Calculated properties

When Mg replacing Ti (Mg(Ti)) in antiferrodistortive TiSrO3 (charge -1, spin 1/2, about C1 symmetry, nucleus: Sr with 12 O at 2.61 to 2.92 Å, 2.61 Å from the atom with the most spin) is calculated with DD-PBE0 on HSE06 geometries (remark: this charge is never the stable one; some of the distortion may be the host's own; the isotropic part lacks core polarization), the isotropic hyperfine interaction constant A_iso for ⁸⁷Sr is 4.33 MHz and the b(⁸⁷Sr) (hyperfine convention A∥ = a + 2b) is -0.32 MHz.